Q: What does BLYP give for O4TaTi (I41md)?
A: The N(E) within ~0.4 eV of EF is 0.444 states/eV per atom, the spin polarization near the Fermi level is 62.51 % and the largest single-site spin moment (m_max) is 0.740 μ_B.